Computed values

At the r2SCAN level, rock-salt AgF in Fm-3m shows a density of 7.07 g/cm³, an energy above competing phases of 20 meV/atom and a cohesive energy of 3.00 eV/atom. As measured, it has a density of 7.076 g/cm³ (rock salt (B1)) and a cohesive energy of 135.5 kcal/mol (NaCl type).

According to r2SCAN+rVV10, TmGaTe2 in R-3m has a density of 6.86 g/cm³ and an energy above competing phases of 95 meV/atom.

At the r2SCAN level, BiNi2Nd5 in I4/mcm shows a density of 7.96 g/cm³, an energy above competing phases of 34 meV/atom and a states at Fermi level of 0.86 per eV per atom.

At the r2SCAN+rVV10 level, rock-salt YS in Fm-3m shows a density of 4.80 g/cm³, a cohesive energy of 6.01 eV/atom and a states at Fermi level of 0.443 per eV per atom. When it is measured, the density is 4.92 g/cm³ (cubic).

At the r2SCAN+rVV10 level, Ni4Mn in Cmmm shows a density of 8.81 g/cm³, an energy above competing phases of 2 meV/atom, a cohesive energy of 4.78 eV/atom and a states at Fermi level of 0.55 per eV per atom.

According to r2SCAN, ZrHf5C5 in Cm has a density of 11.45 g/cm³, an energy above competing phases of 2 meV/atom, a cohesive energy of 7.90 eV/atom and a states at Fermi level of 0.21 per eV per atom.

According to r2SCAN, Be4CdTe5 in I-4 has a density of 5.26 g/cm³, an energy above competing phases of 26 meV/atom and a cohesive energy of 3.22 eV/atom.

According to r2SCAN, ZrLiSb in P4/nmm has a density of 6.00 g/cm³, an energy above competing phases of 40 meV/atom, a cohesive energy of 4.02 eV/atom and a states at Fermi level of 0.41 per eV per atom.

According to r2SCAN, K2ZnGeO4 in Pca21 has a density of 3.84 g/cm³, an energy above competing phases of -24 meV/atom and a cohesive energy of 4.18 eV/atom.

According to r2SCAN, Ta4N5 in I4/m has a density of 13.12 g/cm³, a cohesive energy of 7.43 eV/atom and a states at Fermi level of 0.16 per eV per atom.

At the r2SCAN+rVV10 level, α-GaO2H in Pnma shows a density of 5.26 g/cm³, an energy above competing phases of -19 meV/atom and a cohesive energy of 4.55 eV/atom. Experimentally, it has a density of 5.23 g/cm³ (orthorhombic, 298 K).

According to r2SCAN+rVV10, InPb2I5 in I4/mcm has a density of 6.53 g/cm³, an energy above competing phases of 16 meV/atom and a cohesive energy of 2.68 eV/atom.

According to r2SCAN, ZnCu16Ca7S16 in C2 has a density of 4.60 g/cm³, an energy above competing phases of 47 meV/atom and a cohesive energy of 4.14 eV/atom.

According to r2SCAN, GaPd2Ca2 in Fdd2 has a density of 5.57 g/cm³, an energy above competing phases of 14 meV/atom, a cohesive energy of 3.83 eV/atom and a states at Fermi level of 0.45 per eV per atom.

At the r2SCAN+U level, CrTi2O5 in Cmcm shows a density of 4.03 g/cm³ and an energy above competing phases of 73 meV/atom.

At the r2SCAN+rVV10 level, In4Se3S2 in C2/m shows a density of 5.44 g/cm³, an energy above competing phases of 80 meV/atom, a cohesive energy of 3.38 eV/atom and a states at Fermi level of 0.05 per eV per atom.